PBE gives ZrBa<sub>2</sub>Te<sub>4</sub> (I4/mmm, No. 139) (ε<sub>biax</sub> = -2.4% in the (001) plane) (remark: doubtful) a near-Fermi-level density of states (DOS, window half-width ≈ 0.2 eV) of 0.084 states/eV per atom. SevenNet-0 (machine-learned potential) predicts that PbSrHf2O6 (P4mm) has an E<sub>form</sub> of -3.0 eV per atom.